Calculated properties

Crystal & Space group & Method & Result & expt. \\
\hline
TiNiSb & F-43m & PBE0 & spin moment of Ti 0.79 μB & - \\
CoS$_{2}$ & No. 205 & PBE0, Reuss's bound, as under hydrostatic pressure & bulk modulus 75 GPa & bulk modulus = 118.3 GPa (cattierite, single crystal, linear P-V fit to 3.6 GPa, static compression) \\
CdI2-type MnI$_{2}$ & - & PBE & volume 38.6 Å³ per atom & - \\
witherite (BaCO3) & Pnma & RPBE & calculated band gap 4.58 eV & - \\